Simulation summary

compound; symmetry; case; functional; E_vac − E_CBM [eV]
WO9S2; P2_1/c, No. 14; (100) facet, outermost layer O, subsurface O, from the bulk band edges; r2SCAN+rVV10; 5.2
ScAuO2; R-3m, No. 166; (01-15) facet, outermost layer a half-occupied layer of Au, subsurface O, from the bulk band edges; HSE; 2.2
SbOCl; P2_1/c, No. 14; (001) facet, outermost layer SbO, subsurface Cl, from the bulk band edges; HSE; 2.5
rhombohedral LaFeO3; R-3c; (10-14) surface, ending in O over LaFeO, from the bulk band edges; r2SCAN+U; 3.2
NbLa3O7; C222_1, No. 20; (011) facet, outermost layer O, subsurface O and O, from the bulk band edges; HSE; 2.2
La2MgO4; I4/mmm; (101) surface, ending in half a plane of MgO over O, from the bulk band edges; r²SCAN; 2.2
V3BaO8; P2_1/m, No. 11; (100) facet, outermost layer 2 O, subsurface O, from the bulk band edges; r2SCAN+U; 5.5
C10H12FeN6O2PdS4; P-1; (110) surface, ending in H over half a plane of H, C, H, HO, S and C, from the bulk band edges; r2SCAN+rVV10; 4.1